Calculations on an O atom (bonded to 2 In and 1 Ga at 1.82 to 2.10 Å) in a-In–Ga–Zn–O with cation ratio In:Ga:Zn = 1:2:1 (pristine, quenched model 2) with LAK on r2SCAN geometries (remark: such values missed their lab check; a learned potential made the glass) yield a ¹⁷O NMR quadrupolar coupling parameter C_Q of 5.04 MHz.
With HSE06 on r2SCAN geometries, we obtain for an O atom (bonded to 2 In and 1 Ga at 1.84 to 2.13 Å) in amorphous InGaZnO4 (cooled at 3 K/ps) (defect-free, quenched sample 7) (remark: such values missed their lab check; a learned potential made the glass) a ¹⁷O NMR quadrupolar coupling parameter C_Q of 5.41 MHz.
With r2SCAN, we obtain for an O atom (bonded to 2 In, 1 Ga and 1 Zn; 2.54 Å from the defect) at interstitial H (charge -1; as a hydroxyl; nearest metals In at 2.4 Å, In at 2.6 Å, In at 2.6 Å, Ga at 2.7 Å and In at 3.0 Å) in a-In–Ga–Zn–O with cation ratio In:Ga:Zn = 5:1:3 (remark: such values missed their lab check; a learned potential made the glass; the structure isn't a minimum in HSE06; it may ionize in a larger cell; metals trap two of the electrons, and in HSE06 such forms are almost never as stable as charge +1) a ¹⁷O NMR quadrupolar coupling parameter C_Q of -3.11 MHz and a quadrupolar asymmetry parameter ηQ of 0.88.